First-principles data

Calculations on gaseous triaz⁻ (singlet, anion of: the neutral radical of the 1,3-diisopropyltriazenido ligand) with ωB97X-D3(BJ) yield a longest N-N bond length of 1.297 Å.